Computed values

| crystal | symmetry | case | theory | remark | result |
|---|---|---|---|---|---|
| α-quartz GeO2 | P3121 | Mg on Ge's site, net spin 0 μB at charge 0 and 1 μB at charge -1, in a metastable form at charge -1 | DD-r²SCAN | it has rearranged away from the named sites; from an extrapolated curve; such values missed their lab check | lattice relaxation energy in charge state -1, starting from the relaxed structure of charge state 0 2.52 eV |
| B4 zinc oxide | - | N–Ag complex (NO–AgZn), charge -1, spin 1/2, about C3v symmetry, nucleus: O with 3 Zn at 1.92 to 1.93 Å and 1 Ag at 2.25 Å, 3.59 Å from the atom with the most spin, mean of 3 alike | r²SCAN on HSE06 geometries | in a test radical the isotropic part was over 25% off the all-electron value | ¹⁷O isotropic hyperfine coupling constant -9.34 MHz; anisotropic ¹⁷O hyperfine coupling constant b (A∥ = a + 2b) -5.74 MHz |